We ran PBEsol on PdAgH2 (R-3m) and found that its density ρ is 9.14 g/cm^3 and its DOS at E_F is 0.14 per eV per atom.

We ran r²SCAN on Na2HgS2 (Ibam) and found that its net magnetization is 0.00 μB/atom.

We ran r²SCAN on TeTi (P-6m2, no. 187) and found that its calculated energy gap is 0.00 eV.

When AlCrF4Li6O4 (P2/m, no. 10) is calculated with derived from harmonic phonons (r2SCAN+U, with PBEsol+U's Born charges), the harmonic volumetric phonon heat capacity ρc_v at 298 K calculated with r²SCAN+U is 3.81 MJ/(m³·K).

We ran r²SCAN on NaPb2SbS4 (Fmm2) and found that its net magnetization is 0.00 μB/atom.

We ran HSE06 on BiF4K (P21/m, no. 11) and found that its calculated smallest valence-to-conduction band separation at the same k-point is 6.52 eV.

We ran PBEsol on Li2Tm3PS4 (R3m) (temperature: 300) and found that its average lattice thermal conductivity of the isotopically pure crystal at room temperature (BTE, PBEsol) is 5.95 W/m-K, its relative contribution of four-phonon processes to the scattering of heat-carrying modes at room temperature, from the Boltzmann transport equation with the PBEsol functional is 10 % and its thermal-conductivity-weighted median phonon mean free path Λ_50 at room temperature (Boltzmann transport, PBEsol) is 33.5 nm.

We ran r2SCAN+rVV10 on Br2ClCsIn (I4/mmm, no. 139) and found that its calculated Kane energy at the minimum direct band gap is 3.28 eV.